Computed values

[HSE06-D3(BJ)//r2SCAN+rVV10] bare MgO(100) surface, reaction Mg* + GeCl4(g) → [1 Ge in Mg's place, with 2 Cl adsorbed]* + MgCl2(g) at a top Mg atom (originally bonded to 5 O), 1.41 nm^2 surface supercell (remark: not checked against measurements): ΔE_conv = 0.41 eV
[r2SCAN+rVV10] the 180° domain wall on (11-20) in wurtzite Al0.750Y0.250N, the armchair inversion boundary, one random arrangement of 240 sites (remark: not checked against measurements; the path didn't fully converge): mean energy barrier for one-step propagation of a planar domain wall = 179 mJ/m²
[CCSD(T)//ωB97X-D3(BJ)] I atom loss from gaseous YCl2I to form YCl2 (remark: not checked against measurements): energy required to break the bond at T = 0 K = 3.82 eV
[PBEsol on HSE06 geometries] α-quartz silica, rhenium substituting for silicon, charge -1, spin 2, about C2 symmetry, nucleus: Re with 4 O at 1.95 to 1.98 Å, part of the defect and with the most spin (remark: the ground state is unsure): spin-up minus spin-down electron count in the atom's Voronoi cell = 3.015 electrons
[r2SCAN+rVV10] bare TiN(100) surface, inhibitor layer of benzenethiol (bound by PhSH → C6H5S* + ½ H2), 1.78 nm² periodic slab, molecular surface concentration 0.6 nm⁻²: work function Φ = 3.15 eV
[PBEsol ΔSCF on r2SCAN+rVV10 geometries] bare RuAl(110), N atom (bonded to 2 C and Zr, and to Al of the surface) of intact adsorbed ZrCp(NMe2)3, coverage 1.00 per nm² (remark: not checked against measurements): ΔEB(N 1s) relative to N bound to 2 C and Zr in CpZr(NMe2)3 vapor, vacuum-referenced by adding the adsorbate-free surface's work function = 0.24 eV
[GGA-PBEsol] Pca2₁ HfO2 with 9.38% Si on the cation sites, 0 GPa, Hf29Si3O64 quasirandom supercell, single configuration (remark: the cell is held, and may deform if free): average clamped static dielectric constant = 29.0, static dielectric tensor component ε11 at fixed strain, with 1 along the long axis a = 19.6, ε22^S (static) = 31.1, εc at fixed strain (static, polar axis) = 36.4
[HISS] CuAu-I ordered InGaAs2 (P-4m2), Ir on Ga's site, net spin 0 μB at charge +2 and 1 μB at charge +1 (remark: such values missed their lab check): emission bandwidth at 0 K for electron capture by a center of charge +2 = 0.12 eV